Calculated properties

According to HISS, Sc2RuPd in P4/mmm has a density of states N(E) averaged over approximately EF ± 0.2 eV of 0.209 states/eV per atom and an average electron speed at the Fermi level of 7.067 10⁵ m/s.

At the DFT-r2SCAN level, CuCaO₂ in P4/mmm, #123 (ε_[110] = -1.5%, uniaxial) shows a density of states N(E) averaged over approximately EF ± 0.2 eV of 0.169 states/eV per atom, an average electron speed at the Fermi level of 6.898 10⁵ m/s, a total energy per atom referenced to zero strain of 2.765 meV/atom and a uniaxial stress (tension positive) of -5.116 GPa.

At the DFT (LDA) level, Ni₂Cr in Immm, #71 (keeping the MoNi₂ lattice) shows a density of states N(E) averaged over approximately EF ± 0.2 eV of 1.030 states/eV per atom and an average electron speed at the Fermi level of 2.587 10⁵ m/s.

At the DFT (LDA) level, CuZn₂ in P4/nmm, #129 (biaxially strained by -3.6% in the (001) plane) shows a density of states N(E) averaged over approximately EF ± 0.2 eV of 0.216 states/eV per atom.